Computed values

crystal & symmetry & theory & remark & result \\
\hline
AuRbSSe & Pmc2$_{1}$, #26 & mTASK & - & electron effective mass m* 0.77 m₀ \\
MoN$_{6}$W$_{2}$ & C222, #21 & r2SCAN+D3(BJ) & without LO-TO splitting & maximum zone-center phonon frequency (no LO-TO splitting) 1198 cm^-1 \\